Calculated properties

DFT-HSE06 gives tetragonal intermetallic TiPd7 (space group I4/mmm) a density of states N(E) averaged over approximately EF ± 0.2 eV of 0.485 states/eV per atom.
DFT-PBEsol gives delafossite PdCoO2 (biaxially strained by -1.2% in the (0001) plane) a density of states N(E) averaged over approximately EF ± 0.2 eV of 0.161 states/eV per atom, an average electron speed at the Fermi level of 5.293 10⁵ m/s, an E_strain of 3.603 meV atom⁻¹ and an average in-plane stress (σxx + σyy)/2 (tensile > 0) of -4.928 GPa.
DFT-r2SCAN gives rhombohedral ordered Sr0.5Ca0.5Br (space group R-3m) (under uniaxial strain of +3% in the [1-100] direction) a density of states N(E) averaged over approximately EF ± 0.2 eV of 0.574 states/eV per atom, an average electron speed at the Fermi level of 3.135 10⁵ m/s, an E_strain of 1.708 meV atom⁻¹ and an axial stress under uniaxial loading (tensile positive) of 0.438 GPa.
DFT (LDA) predicts that rhombohedral intermetallic Mg3Sc2 (space group R-3m) has a density of states N(E) averaged over approximately EF ± 0.2 eV of 1.107 states/eV per atom.
DFT-HSE06 predicts that NbNiSi (space group I4/mmm) has a density of states N(E) averaged over approximately EF ± 0.2 eV of 0.511 states/eV per atom.
DFT (LDA) predicts that Ge2TeSe4S2 (space group C2) has a density of states N(E) averaged over approximately EF ± 0.2 eV of 0.186 states/eV per atom.
r2SCAN+SOC predicts that tetragonal calcium platinum nitride (CaPtN) (space group P4_2/mmc) has a density of states N(E) averaged over approximately EF ± 0.2 eV of 0.292 states/eV per atom.
DFT-HSE06 predicts that monoclinic KAgAsCl6 (space group C2) (remark: doubtful: the average over energy may be far from the value at the Fermi level itself, and can even change the other way) has a density of states N(E) averaged over approximately EF ± 0.2 eV of 0.539 states/eV per atom.
r2SCAN+rVV10 predicts that tetragonal intermetallic Pt2AuAl (space group P4/mmm) (same cell size and shape as Pt2CuAl) has a density of states N(E) averaged over approximately EF ± 0.2 eV of 0.195 states/eV per atom.
HSE12 predicts that TaNi2 (space group Cmmm) has a density of states N(E) averaged over approximately EF ± 0.2 eV of 0.579 states/eV per atom.
r2SCAN+rVV10 gives tetragonal intermetallic Ca2Ag3La (space group P4/mmm) (same cell size and shape as Ca2Mg3La) a density of states N(E) averaged over approximately EF ± 0.2 eV of 0.741 states/eV per atom.
LDA (VWN) predicts that cubic intermetallic MgTiNi2 (space group Fm-3m) (same cell size and shape as MgZrNi2) has a density of states N(E) averaged over approximately EF ± 0.2 eV of 0.918 states/eV per atom, an average electron speed at the Fermi level of 3.615 10⁵ m/s and a maximum local spin moment of 0.000 Bohr magnetons.